First-principles data

interstitial H in amorphous In-Ga-Zn-O with an In:Ga:Zn atomic ratio of 1:4:1, q = +1, H attached to an O that binds Ga at 1.97 Å and 1.97 Å, with the second-nearest O 1.86 Å from H by r2SCAN (remark: a learned potential made the glass; this method's wavenumbers just missed their lab check) → harmonic O-H stretching frequency 3395 cm^-1, O-H bond length 0.983 Å, Bader net charge on hydrogen 0.62 e
interstitial H in amorphous In-Ga-Zn-O with an In:Ga:Zn atomic ratio of 2:2:1, charge +1, H bonded to an O whose neighbours are Ga at 1.99 Å, In at 2.24 Å, In at 2.25 Å, next O at 1.91 Å from the H by r2SCAN (remark: a learned potential made the glass; this method's wavenumbers just missed their lab check) → harmonic O-H stretching frequency 3323 cm^-1, O-H bond length 0.988 Å, Bader net charge on hydrogen 0.62 e
hydrogen interstitial defect in a-In-Zn-O, In/Zn = 1/1, charge +1, H bonded to an O whose neighbours are Zn at 2.03 Å, In at 2.22 Å, In at 2.41 Å, next O at 1.84 Å from the H by r2SCAN (remark: a learned potential made the glass; this method's wavenumbers just missed their lab check) → harmonic O-H stretching frequency 3448 cm^-1, O-H bond length 0.980 Å, Bader net charge on hydrogen 0.58 e
interstitial H in amorphous In-Sn-Zn-O with an In:Sn:Zn atomic ratio of 3:1:2, charge state +1, hydroxyl group, bonds O–In 2.13 Å, O–Sn 2.17 Å, O–Zn 2.43 Å, nearest H···O contact 1.68 Å by r2SCAN (remark: a learned potential made the glass; this method's wavenumbers just missed their lab check) → harmonic O-H stretching frequency 3115 cm^-1, O-H bond length 0.993 Å, Bader net charge on hydrogen 0.61 e
interstitial H in amorphous InGaZnO4 (cooling rate of 270 × 10¹² K/s), q = -1, H attached to an O that binds In at 2.15 Å and 2.23 Å, with the second-nearest O 2.88 Å from H by r2SCAN (remark: a learned potential made the glass; this method's wavenumbers just missed their lab check) → harmonic O-H stretching frequency 3809 cm^-1, O-H bond length 0.963 Å, Bader net charge on hydrogen 0.57 e
interstitial H in amorphous In-Ga oxide (In:Ga = 1:2), charge -1, as a hydroxyl whose O is bonded to Ga at 1.87 Å, Ga at 2.00 Å, with the next O 1.89 Å from H by r2SCAN (remark: a learned potential made the glass; this method's wavenumbers just missed their lab check) → harmonic O-H stretching frequency 3421 cm^-1, O-H bond length 0.982 Å, Bader net charge on hydrogen 0.62 e
hydrogen interstitial defect in a-In-Ga-O, In/Ga = 1/5, q = +1, hydroxyl, r(O–Ga) = 1.87 Å, r(O–In) = 2.19 Å, r(H···O) = 1.42 Å for the next-nearest O by r2SCAN (remark: a learned potential made the glass; this method's wavenumbers just missed their lab check) → harmonic O-H stretching frequency 2297 cm^-1, O-H bond length 1.040 Å, Bader net charge on hydrogen 0.63 e
interstitial H in amorphous In-Ga-Zn oxide (In:Ga:Zn = 5:1:6), charge -1, as a hydroxyl whose O is bonded to Zn at 2.05 Å, In at 2.37 Å, In at 2.41 Å, with the next O 2.22 Å from H by r2SCAN (remark: a learned potential made the glass; this method's wavenumbers just missed their lab check) → harmonic O-H stretching frequency 3666 cm^-1, O-H bond length 0.970 Å, Bader net charge on hydrogen 0.55 e
hydrogen interstitial defect in a-In-Zn-O, In/Zn = 1/3, q = +1, O–H group with O–Zn = 2.02, 2.06 Å, O–In = 2.20 Å, H···O = 1.84 Å to the next O by r2SCAN (remark: a learned potential made the glass; this method's wavenumbers just missed their lab check) → harmonic O-H stretching frequency 3244 cm^-1, O-H bond length 0.990 Å, Bader net charge on hydrogen 0.60 e
interstitial H in amorphous In-Ga-Zn-O with an In:Ga:Zn atomic ratio of 2:1:2, charge +1, H bonded to an O whose neighbours are Ga at 1.88 Å, Zn at 2.03 Å, Zn at 2.14 Å, next O at 1.52 Å from the H by r2SCAN (remark: a learned potential made the glass; this method's wavenumbers just missed their lab check) → harmonic O-H stretching frequency 2633 cm^-1, O-H bond length 1.020 Å, Bader net charge on hydrogen 0.63 e
hydrogen interstitial defect in a-In-Ga-O, In/Ga = 3/1, q = -1, H attached to an O that binds In at 2.15 Å and 2.27 Å, with the second-nearest O 2.02 Å from H by r2SCAN (remark: a learned potential made the glass; this method's wavenumbers just missed their lab check) → harmonic O-H stretching frequency 3701 cm^-1, O-H bond length 0.967 Å, Bader net charge on hydrogen 0.56 e
hydrogen interstitial defect in a-Sn-Zn-O, Sn/Zn = 1/2, q = +1, H attached to an O that binds Sn at 2.09 Å and 2.11 Å, with the second-nearest O 1.48 Å from H by r2SCAN (remark: a learned potential made the glass; this method's wavenumbers just missed their lab check) → harmonic O-H stretching frequency 2574 cm^-1, O-H bond length 1.024 Å, Bader net charge on hydrogen 0.64 e
hydrogen interstitial defect in a-Ga-Zn-O, Ga/Zn = 1/2, +1 charge state, OH with O bonded to Zn×3 (1.97/2.07/2.08 Å), d(H···O) = 2.33 Å to the next O by r2SCAN (remark: a learned potential made the glass; this method's wavenumbers just missed their lab check) → harmonic O-H stretching frequency 3626 cm^-1, O-H bond length 0.973 Å, Bader net charge on hydrogen 0.59 e
interstitial H in amorphous In-Ga-Zn oxide (In:Ga:Zn = 2:1:1), charge +1, as a hydroxyl whose O is bonded to Zn at 1.98 Å, Zn at 2.03 Å, Ga at 2.09 Å, with the next O 1.6 Å from H by r2SCAN (remark: a learned potential made the glass; this method's wavenumbers just missed their lab check) → harmonic O-H stretching frequency 3128 cm^-1, O-H bond length 0.995 Å, Bader net charge on hydrogen 0.62 e
hydrogen interstitial defect in a-In-Zn-O, In/Zn = 5/1, +1 charge state, OH with O bonded to In×3 (2.23/2.23/2.27 Å), d(H···O) = 1.88 Å to the next O by r2SCAN (remark: a learned potential made the glass; this method's wavenumbers just missed their lab check) → harmonic O-H stretching frequency 3292 cm^-1, O-H bond length 0.988 Å, Bader net charge on hydrogen 0.61 e
hydrogen interstitial defect in a-Ga-Zn-O, Ga/Zn = 5/1, q = -1, hydroxyl, d(O–Ga) = 2.03, 2.10 Å, d(O–Zn) = 2.09 Å, d(H···O) = 1.55 Å to the next O by r2SCAN (remark: a learned potential made the glass; this method's wavenumbers just missed their lab check) → harmonic O-H stretching frequency 2858 cm^-1, O-H bond length 1.009 Å, Bader net charge on hydrogen 0.63 e